First-principles data

At the an NMR calculation (GIPAW in PBEsol) level, monoclinic GaV₃O₉ in C2/c (element: O) shows a largest ¹⁷O shielding span Ω of 965 ppm.